DFT (PBE) run on calcium cobalt arsenide Ca2Co12As7 [P-3] finished: ΔEf = -0.38 eV atom⁻¹
PET-OMat-S (machine-learned potential) run on HfNb [P21/m] finished: ΔEf = 0.06 eV atom⁻¹
rev-vdW-DF2 run on VWS3Se [P3m1] finished: ΔEf = -0.90 eV atom⁻¹
DFT-LDA run on Ga4Al2P3As3 [P-4m2] finished: ΔEf = -0.43 eV atom⁻¹
DFT (PBEsol) run on AgCuAuSn [F-43m] finished: ΔEf = 0.02 eV atom⁻¹
rev-vdW-DF2 run on ordered W0.5Mo0.5Se1.5Te0.5 [P3m1] finished: ΔEf = -0.47 eV atom⁻¹
DFT (PBEsol) run on CuPtAsI [P3m1] finished: ΔEf = -0.01 eV atom⁻¹
MACE-MPA-0+D3(BJ) (machine-learned potential) run on ordered In0.5Ga0.25Al0.25N [P3m1], P3m1 chemical order, 30% hetero-pairs finished: ΔEf = -0.48 eV atom⁻¹